{"formula": "Th2Cs2Te5", "sg": "No. 64", "xc": "G0W0 from HSE06 with spin-orbit coupling", "signed inversion gap at the G0W0 level (negative when bands are inverted) [eV]": 0.70, "energy margin of the topological classification (G0W0) [eV]": 0.70}